Computed values

Compound & System & Theory & Remark & ⁷¹Ga C_Q [MHz] & Electric field gradient asymmetry parameter \\
\hline
Ga$_2$O$_3$ in the amorphous state & Ga atom (neighbours O at 1.90, 1.93, 2.04, 2.05, 2.10 and 2.12 Å; nearest metal Ga at 2.87 Å; 2.66 Å from the defect) at interstitial H (charge +1; as a hydroxyl; nearest metals Ga at 2.3 Å, Ga at 2.6 Å, Ga at 2.7 Å, Ga at 2.7 Å and Ga at 2.9 Å) & HSE06 on r2SCAN geometries & such values missed their lab check; a learned potential made the glass & 9.4 & 0.76 \\